We ran r²SCAN on BaAuSF [Cmme] (at 300 K) and found that its cubic anharmonicity of the forces at classical thermal amplitudes as a percentage of the harmonic term is 24, its four-phonon percentage of the total scattering rate of heat-carrying phonons is 23 and its off-diagonal contribution to lattice thermal conductivity in percent is 4.
We ran r²SCAN on NiB [Pnma] and found that its rms vibrational amplitude of Ni in the a direction at 298 K is 0.066 Å, its rms displacement of Ni along the b axis at 298 K is 0.068 Å, its 298 K rms displacement ⟨u_c²⟩^(1/2) of nickel atoms is 0.060 Å, its rms vibrational amplitude of B in the a direction at 298 K is 0.071 Å, its rms displacement of B along the b axis at 298 K is 0.062 Å and its 298 K rms displacement ⟨u_c²⟩^(1/2) of boron atoms is 0.068 Å.
When BiTeI [P3m1] is calculated with r2SCAN+rVV10 and r2SCAN, the C11 is 50.1 GPa, the C12 is 14.6 GPa, the C13 is 10.9 GPa, the C33 is 25.2 GPa, the C44 is 9.3 GPa and the C14 is -5.0 GPa.
We ran r2SCAN+rVV10 on AgSe3I [Pmna] and found that its 1D u_rms(Ag) at 0 K is 0.055 Å, its 1D u_rms(Se) at 0 K is 0.050 Å and its 1D u_rms(I) at 0 K is 0.050 Å.